{"formula": "amorphous Lu0.6B0.4O1.5 on GaN", "xc": "r²SCAN", "remark": "a learned potential made the glass", "dielectric film density [g cm⁻³]": 6.995, "electronic dielectric constant of the gate insulator": 3.133}
{"formula": "largely disordered PdSc/a-Al2O3, with 4.5 O/nm² at the interface", "xc": "r²SCAN", "remark": "a learned potential made the glass", "vacuum work function of the electrode cleaved from the insulator [eV]": 3.337}
{"formula": "Pnnm CuSe2(010) on P63/mmc Cr2AlC(0001)", "xc": "r2SCAN+rVV10", "interfacial work of separation [J/m^2]": 3.35, "shortest distance across the interface [Å]": 2.35, "contact potential difference Φ(CuSe2) − Φ(Cr2AlC) [eV]": 0.39}
{"formula": "P-6m2 TaN(11-20) on Pmc21 ScAlN2(100) [wurtzite (11-20)]", "xc": "r2SCAN+rVV10", "remark": "this method failed a lab check: work of separation", "interfacial work of separation [J/m^2]": 2.78}
{"formula": "ZrB12 contact on AlGaN2 (10-10)", "xc": "r2SCAN with HSE06 band edges", "remark": "this method failed its lab check", "n-type Schottky barrier height [eV]": 1.91, "p-type Schottky barrier height [eV]": 2.27}
{"formula": "Ba2OTe (001) [P4/nmm] grown on Cu2ZnGeS4 (001) [I-42m]", "xc": "r2SCAN+rVV10 with HSE06 band edges", "ΔEv (Ba2OTe relative to Cu2ZnGeS4) [eV]": -0.40, "ΔEc (Ba2OTe relative to Cu2ZnGeS4) [eV]": 0.36}
{"formula": "Ti5Sn3 on GaN(000-1)", "xc": "r²SCAN", "interfacial energy [J/m^2]": 0.10}
{"formula": "Al0.8125Ga0.1875N/AlN on AlN(0001)", "xc": "HSE06 + SOC", "ΔEc (AlN relative to Al0.8125Ga0.1875N) [eV]": 0.368, "computed bandgap of Al0.8125Ga0.1875N [eV]": 5.180, "computed bandgap of AlN [eV]": 5.636}